First-principles data

Q: What does DFT-PBE give for an ultrathin sheet of BiBr₆V?
A: The ionization energy is 5.8 eV.